a short-circuited Pt(110)/wurtzite Al₀.₆₇Sc₀.₃₃N(0001)/Pt(110) capacitor (t_FE = 8 cation layers, ordered alloy (minority-cation zigzag chains), Pt (fcc) strained to the FE, abrupt interfaces, single domain) was studied in PBEsol with a finer k-mesh on r²SCAN+rVV10 geometries (remark: the same calculation in HSE06 missed its lab check; the electrode is strained by up to 6.5%), where its Φ_n (P pointing away from the interface) equals 1.64 eV, its Φ_n (P pointing toward the interface) equals 1.49 eV, its Φ_p (P pointing away from the interface) equals 1.07 eV and its hole Schottky barrier height with polarization pointing toward the interface equals 1.22 eV.
a ferroelectric o-phase (Pca21) Hf₀.₅Zr₀.₅O₂ (001) layer between two grounded W (110) contacts (8 cation planes thick, ordered alloy, bcc W strained to fit the film, abrupt single-domain model, polarization counted from cubic fluorite, with 1 O removed for each outermost cation at its top interface, polarized toward the top interface) was studied in PBEsol on r²SCAN+rVV10 geometries (remark: the same calculation in HSE06 missed its lab check), where its Φ_n (P pointing away from the interface) equals 1.15 eV, its Φ_n (P pointing toward the interface) equals 0.38 eV, its Φ_p (P pointing away from the interface) equals 2.86 eV and its hole Schottky barrier height with polarization pointing toward the interface equals 3.63 eV.
Within PBEsol on r²SCAN+rVV10 geometries, a shorted capacitor of tetragonal (P4mm) BaTiO3 (001) between Pt(001) electrodes (17 cation planes thick, ending in TiO2, at -1% biaxial strain, fcc Pt strained to fit the film, abrupt single-domain model) (remark: the same calculation in HSE06 missed its lab check; sensitive to the k-mesh; carriers spilled into the film in r2SCAN+rVV10, so barriers and fields reflect a pinned band edge, not the interface) is found to have a Φ_n (P pointing away from the interface) of 0.34 eV, a Φ_n (P pointing toward the interface) of -0.32 eV, a Φ_p (P pointing away from the interface) of 1.49 eV and a hole Schottky barrier height with polarization pointing toward the interface of 2.15 eV.
Within PBEsol with a finer k-mesh on r²SCAN+rVV10 geometries, a short-circuited Pt(001)/PbTiO₃(001)/Pt(001) capacitor with a tetragonal P4mm film (t_FE = 17 cation layers, TiO₂-terminated, film strain ε_xx = ε_yy = -3%, FCC Pt strained to the FE lattice, sharp interfaces, single domain) (remark: the same calculation in HSE06 missed its lab check) is found to have a Φ_n (P pointing away from the interface) of 1.13 eV, a Φ_n (P pointing toward the interface) of 1.31 eV, a Φ_p (P pointing away from the interface) of 0.63 eV and a hole Schottky barrier height with polarization pointing toward the interface of 0.45 eV.
Within PBEsol on r²SCAN+rVV10 geometries, a short-circuited Ir(110)/wurtzite AlN(0001)/Ir(110) capacitor (8 cation layers thick, fcc Ir strained to match the film, abrupt interfaces, single domain) (remark: the same calculation in HSE06 missed its lab check) is found to have a Φ_n (P pointing away from the interface) of 2.81 eV, a Φ_n (P pointing toward the interface) of 2.33 eV, a Φ_p (P pointing away from the interface) of 1.40 eV and a hole Schottky barrier height with polarization pointing toward the interface of 1.87 eV.
Within PBEsol on r²SCAN+rVV10 geometries, a P4mm PbTiO₃(001) slab between two RuO₂-terminated SrRuO₃(001) electrodes held at the same potential (17 cation layers, PbO-terminated, -3% biaxial strain, cubic perovskite SrRuO₃ strained to match the film, abrupt interfaces, single domain) (remark: the same calculation in HSE06 missed its lab check; sensitive to spin; carriers spilled into the film in r2SCAN+rVV10, so barriers and fields reflect a pinned band edge, not the interface) is found to have a Φ_n (P pointing away from the interface) of 1.41 eV, a Φ_n (P pointing toward the interface) of -0.30 eV, a Φ_p (P pointing away from the interface) of 0.29 eV and a hole Schottky barrier height with polarization pointing toward the interface of 2.01 eV.
Within HSE06 band edges on the r²SCAN+rVV10 line-up, a hexagonal wurtzite Ga₀.₆₇Sc₀.₃₃N(0001) slab between the Ti-terminated (111) surfaces of two TiN electrodes shorted together (single-domain film 8 cation planes thick, less abundant cation ordered in zigzag chains, TiN in the rock-salt structure strained to match the film) (remark: this method missed its lab check; an interface reacted) is found to have a Φ_n (P pointing away from the interface) of 1.68 eV, a Φ_n (P pointing toward the interface) of 0.95 eV, a Φ_p (P pointing away from the interface) of 2.60 eV and a hole Schottky barrier height with polarization pointing toward the interface of 3.33 eV.
Within r²SCAN+rVV10, a P4mm BaTiO₃(001) slab between two SrO-terminated SrRuO₃(001) electrodes held at the same potential (17 cation layers, TiO₂-terminated, -0.6% biaxial strain, cubic perovskite SrRuO₃ strained to match the film, abrupt interfaces, single domain) (remark: the same calculation in HSE06 missed its lab check; sensitive to spin) is found to have a Φ_n (P pointing away from the interface) of 1.20 eV, a Φ_n (P pointing toward the interface) of 0.30 eV, a Φ_p (P pointing away from the interface) of 1.03 eV and a hole Schottky barrier height with polarization pointing toward the interface of 1.92 eV.
a shorted capacitor of wurtzite Al0.67Sc0.33N (0001) on Ti-ended TiN(111) and under Ru(0001) (8 cation planes thick, ordered alloy with zigzag chains of the rarer cation, rock-salt TiN and hcp Ru strained to fit the film, abrupt single-domain model, polarized toward the top interface) was studied in HSE06 band edges on the r²SCAN+rVV10 line-up (remark: this method missed its lab check; the bottom electrode is strained by up to 5.6%), where its Φ_n (P pointing away from the interface) equals 1.03 eV, its Φ_n (P pointing toward the interface) equals 1.97 eV, its Φ_p (P pointing away from the interface) equals 3.25 eV and its hole Schottky barrier height with polarization pointing toward the interface equals 2.30 eV.
a ferroelectric o-phase (Pca21) Hf₀.₅Zr₀.₅O₂ (001) layer between two grounded Mo (110) contacts (8 cation planes thick, ordered alloy, bcc Mo strained to fit the film, abrupt single-domain model, polarization counted from cubic fluorite, with Nb in place of all the outermost cations and 1/2 O added for each outermost cation at its top interface, polarized toward the top interface) was studied in PBEsol with a finer k-mesh on r²SCAN+rVV10 geometries (remark: the same calculation in HSE06 missed its lab check), where its Φ_n (P pointing away from the interface) equals 1.42 eV, its Φ_n (P pointing toward the interface) equals 1.40 eV, its Φ_p (P pointing away from the interface) equals 2.61 eV and its hole Schottky barrier height with polarization pointing toward the interface equals 2.64 eV.
wurtzite GaN(0001) sandwiched between short-circuited N-terminated WN(0001) electrodes (film thickness 8 cation planes, NiAs-structured WN strained in-plane to match the film, atomically sharp interfaces, single-domain state) was studied in PBEsol on r²SCAN+rVV10 geometries (remark: the same calculation in HSE06 missed its lab check; an electrode reconstructed; in GaN, electron barriers came out too high and hole barriers too low), where its Φ_n (P pointing away from the interface) equals 1.25 eV, its Φ_n (P pointing toward the interface) equals 1.31 eV, its Φ_p (P pointing away from the interface) equals 0.67 eV and its hole Schottky barrier height with polarization pointing toward the interface equals 0.61 eV.
Within PBEsol with a finer k-mesh on r²SCAN+rVV10 geometries, a short-circuited capacitor of tetragonal P4mm BaTiO₃(001) with O-terminated RuO₂(110) electrodes (11 cation planes thick, ending in TiO2, rutile RuO2 strained to fit the film, abrupt single-domain model) (remark: the same calculation in HSE06 missed its lab check; sensitive to spin) is found to have a Φ_n (P pointing away from the interface) of 0.76 eV, a Φ_n (P pointing toward the interface) of 0.72 eV, a Φ_p (P pointing away from the interface) of 1.02 eV and a hole Schottky barrier height with polarization pointing toward the interface of 1.06 eV.
Within TASK on r²SCAN+rVV10 geometries, a ferroelectric o-phase (Pca21) Hf₀.₅Zr₀.₅O₂ (111) layer between two grounded Ru (0001) contacts (6 cation planes thick, ordered alloy, hcp Ru strained to fit the film, abrupt single-domain model, polarization counted from cubic fluorite, with Nb in place of all the outermost cations and 1/2 O added for each outermost cation at its top interface, polarized toward the top interface) (remark: the same calculation in HSE06 missed its lab check; the film became distorted at an interface) is found to have a Φ_n (P pointing away from the interface) of 2.31 eV, a Φ_n (P pointing toward the interface) of 2.19 eV, a Φ_p (P pointing away from the interface) of 3.08 eV and a hole Schottky barrier height with polarization pointing toward the interface of 3.20 eV.
Within PBEsol on r²SCAN+rVV10 geometries, a hexagonal wurtzite Al₀.₆₇Sc₀.₃₃N(0001) slab between the Ti-terminated (111) surfaces of two TiN electrodes shorted together (8 cation planes thick, ordered alloy with zigzag chains of the rarer cation, rock-salt TiN strained to fit the film, single domain, with 1/3 N added for each outermost cation at its top interface, polarized toward the top interface) (remark: the same calculation in HSE06 missed its lab check; the electrode is strained by up to 5.6%) is found to have a Φ_n (P pointing away from the interface) of 0.49 eV, a Φ_n (P pointing toward the interface) of 1.35 eV, a Φ_p (P pointing away from the interface) of 2.39 eV and a hole Schottky barrier height with polarization pointing toward the interface of 1.53 eV.
the short-circuited CoSi₂/o-HfO₂/CoSi₂ heterostructure (polar Pca2_1 phase, Co-terminated electrodes, all layers (001)-oriented) (8 cation layers thick, fluorite-type CoSi₂ strained to match the film, abrupt interfaces, single domain, polarization relative to cubic fluorite) was studied in HSE06 band edges on the r²SCAN+rVV10 line-up (remark: this method missed its lab check; the electrode is strained by up to 5.6%), where its Φ_n (P pointing away from the interface) equals 2.34 eV, its Φ_n (P pointing toward the interface) equals 3.59 eV, its Φ_p (P pointing away from the interface) equals 3.87 eV and its hole Schottky barrier height with polarization pointing toward the interface equals 2.61 eV.
Within LDA on r²SCAN+rVV10 geometries, a shorted capacitor of tetragonal (P4mm) PbTiO3 (001) between IrO2-ended SrIrO3(001) electrodes (17 cation planes thick, ending in PbO, cubic perovskite SrIrO3 strained to fit the film, abrupt single-domain model) (remark: the same calculation in HSE06 missed its lab check; a band edge is near the Fermi level in r2SCAN+rVV10, so carriers may spill into the film) is found to have a Φ_n (P pointing away from the interface) of 0.85 eV, a Φ_n (P pointing toward the interface) of -0.11 eV, a Φ_p (P pointing away from the interface) of 0.75 eV and a hole Schottky barrier height with polarization pointing toward the interface of 1.70 eV.